O vacancy with two H inside, in amorphous InGaO (cation ratio In:Ga = 2:1), mean over sites, Fermi level at the conduction band minimum, against ½O$_{2}$ and ½H$_{2}$ by DD-PBE0 (remark: a learned potential made the glass; not checked against measurements) => E$_{form}$, charge state +2 2.95 eV, E$_{form}$, charge state 0 4.05 eV
HfBr$_{2}$ on the Hf/N-terminated (100) surface of HfN by optB88-vdW//rev-vdW-DF2 (remark: the same calculation in rev-vdW-DF2 missed its lab check) => formation energy (reference species: Hf(s), HBr(g), H$_{2}$(g)) -4.57 eV
Cl on O's site in amorphous In-Zn oxide (In:Zn = 2:1), at an O site originally bonded to In at 2.07 Å, In at 2.15 Å, In at 2.23 Å, In at 2.52 Å, Fermi level at the conduction band minimum, against ½Cl2 and ½O2 by HISS (remark: a learned potential made the glass; not checked against measurements; one site in one model; includes a lasting rearrangement of the glass) => E$_{form}$, charge state +1 1.36 eV
H_i defect in amorphous In-Ga-Zn oxide, cation ratio In:Ga:Zn = 2:3:1, averaged over sites, E$_{F}$ = CBM, ½H$_{2}$ reference by HSE06 (remark: a learned potential made the glass; not checked against measurements; some of its traps are shallow in r2SCAN, and may ionise in a larger cell) => E$_{form}$, charge state -1 0.61 eV